We ran r2SCAN+rVV10 on a surface Cu atom (bonded to O, and to N of the adsorbate; 0.6 Å below the adsorbate-free surface's top heavy atom) beside intact adsorbed aniline on clean Cu₂O(111) slab (coverage 0.81 per nm²) (remark: another termination may be more stable; the surface is metastable, as it has a lower form; includes a rearrangement of the slab) and found that its copper–oxygen bond length is 1.85 Å and its Cu(surface)-N(adsorbate) bond distance is 1.94 Å.